DFT results

With r²SCAN+U, we obtain for monoclinic MnBa2Si2O7 [C2/c] a hole mass (at 16° from a) of 35 m_e. Calculations on monoclinic Al2NiO4 [Cm] with r²SCAN+U yield a hole mass (along b) of 10 m_e. With DFT-r2SCAN, we obtain for rhombohedral Zr4AmLa3O14 [R-3m] a hole mass (in the ab plane) of 30 m_e and a hole mass (along c) of 11 m_e. Calculations on Sr2Fe2OSe2F2 [I4/mmm] with DFT-r2SCAN yield a hole mass (in the ab plane) of 3.8 m_e. With r²SCAN+U, we obtain for Li2HgNiF6 [P21/c] a hole mass (along b) of 1.9 m_e, a hole mass (along a) of 1.9 m_e and a hole mass (normal to the ab plane) of 18 m_e. Calculations on SrFe2F6 [C2/m] with r²SCAN+U yield a hole mass (along b) of 11 m_e and a hole mass (along a) of 24 m_e. With DFT-r2SCAN, we obtain for monoclinic MoMg3N4 [C2/m] a hole mass (at 15° from a) of 0.62 m_e, a hole mass (at 15° from the normal to the ab plane) of 0.99 m_e and a hole mass (along b) of 2.3 m_e. With r²SCAN+rVV10, we obtain for tetragonal RaHI [P4/nmm] a hole mass (in the ab plane) of 1.4 m_e and a hole mass (along c) of 0.50 m_e. Calculations on triclinic C9H5O5Re [P-1] with r²SCAN+rVV10 yield a hole mass (at 11° from a) of 17 m_e, a hole mass (at 6° from [01−1]) of 38 m_e and a hole mass (at 21° from [011]) of 46 m_e. Calculations on triclinic C15H20O3 [P-1] with r²SCAN+rVV10 yield a hole mass (at 8° from the normal to the ac plane) of 3.3 m_e and a hole mass (along a) of 15 m_e. With r²SCAN+U, we obtain for monoclinic Mn3Ca2O8 [C2/m] a hole mass (at 6° from c) of 5.3 m_e, a hole mass (along b) of 6.3 m_e and a hole mass (at 6° from the normal to the bc plane) of 12 m_e. With DFT-r2SCAN, we obtain for tetragonal PdHo2BaO5 [P4/mbm] a hole mass (in the ab plane) of 3.3 m_e and a hole mass (along c) of 2.4 m_e. With r²SCAN+rVV10, we obtain for monoclinic YHoRb2Se4 [P2/m] a hole mass (along b) of 0.51 m_e, a hole mass (along a) of 0.51 m_e and a hole mass (normal to the ab plane) of 3.5 m_e. Calculations on triclinic C13H9N3O6S4 [P-1] with r²SCAN+rVV10 yield a hole mass (at 21° from the normal to the ac plane) of 4.1 m_e, a hole mass (at 18° from the normal to the ab plane) of 5.7 m_e and a hole mass (at 3° from a) of 16 m_e. With DFT-r2SCAN, we obtain for orthorhombic VZn2N3 [Cmc21] a hole mass (along a) of 0.69 m_e, a hole mass (along b) of 1.7 m_e and a hole mass (along c) of 2.4 m_e. Calculations on monoclinic AlCs6Sb3 [P21/m] with r²SCAN+rVV10 yield a hole mass (at 4° from the normal to the ab plane) of 1.2 m_e, a hole mass (along b) of 1.5 m_e and a hole mass (at 4° from a) of 1.9 m_e. With r²SCAN+rVV10, we obtain for triclinic C8H6ClN3O [P-1] a hole mass (at 19° from the normal to the ab plane) of 3.3 m_e, a hole mass (at 11° from b) of 7.3 m_e and a hole mass (at 17° from the normal to the bc plane) of 31 m_e. With DFT-r2SCAN, we obtain for triclinic BaH2SiP4O14 [P-1] a hole mass (at 16° from [111]) of 4.5 m_e, a hole mass (at 13° from [11−1]) of 7.7 m_e and a hole mass (at 15° from [1−10]) of 33 m_e. Calculations on tetragonal CsCO [I4/mmm] with DFT-r2SCAN yield a hole mass (in the ab plane) of 4.0 m_e and a hole mass (along c) of 6.5 m_e. With r²SCAN+rVV10, we obtain for monoclinic AgSrBrCl2 [P21/m] a hole mass (along b) of 1.6 m_e and a hole mass (at 3° from [101]) of 15 m_e. With r²SCAN+rVV10, we obtain for triclinic C8H15FN6O4S [P-1] a hole mass (at 10° from b) of 9.3 m_e, a hole mass (at 21° from [111]) of 12 m_e and a hole mass (at 14° from [10−1]) of 34 m_e. With r²SCAN+U, we obtain for monoclinic Cr2Si2O7 [C2/m] a hole mass (along b) of 4.0 m_e, a hole mass (at 12° from [10−1]) of 5.1 m_e and a hole mass (at 5° from [101]) of 10 m_e. Calculations on perovskite TiGdO3 with r²SCAN+U yield a hole mass (along c) of 7.9 m_e, a hole mass (along b) of 8.1 m_e and a hole mass (along a) of 9.2 m_e. Calculations on orthorhombic C2H8NO3P [P212121] with r²SCAN+rVV10 yield a hole mass (along b) of 5.1 m_e, a hole mass (along c) of 5.3 m_e and a hole mass (along a) of 9.8 m_e.